DFT results

Formula, Symmetry, Method, Remark, Result
Cu2AsF, #91, r2SCAN+rVV10, -, density 4.14 g/cm³; energy above competing phases 446 meV/atom; cohesive energy 3.37 eV/atom
NiTi2Te5, P21/m, r2SCAN+rVV10, -, volume 25.8 Å³/atom
GaCoCr2, #123, DFT-r2SCAN, the magnetic order is undecided, net magnetic moment 0.03 μB/atom
Sn3Mn5Zr2, #25, DFT-r2SCAN, -, density 6.63 g/cm³; energy above competing phases 277 meV/atom; cohesive energy 3.73 eV/atom; states at Fermi level 0.62 per eV per atom